DFT results

InAlP2 (space group P-4m2), Mo on In's site, with the pure elements as reservoirs by rev-vdW-DF2 with HSE06 band edges (remark: not checked against measurements) -> formation energy for EF in the middle of the band gap 2.24 eV, most stable charge state with the Fermi level at midgap 1 e
OH-terminated amorphous HfO2 (6.7 OH nm⁻²), band of the O-H stretch of weakly hydrogen-bonded OH bonded to two Hf (one mode per cell) at the reacting site after the step O-H* + SiMe3(NMe2) → O-SiMe3* + HNMe2, computational cell 1.2 nm² in area by r²SCAN+rVV10 (remark: such values missed their lab check in r2SCAN+rVV10; one small patch, and a learned potential made the glass; the product may have lower forms; rough for a hydrogen-bonded group) -> 0→1 transition wavenumber (Morse oscillator estimate) 3608 cm^-1